Simulation summary

Tl4ZrTe4 (space group C2/m), (110) surface, 12.1 Å film by r2SCAN meta-GGA → E_surf 0.30 J m⁻²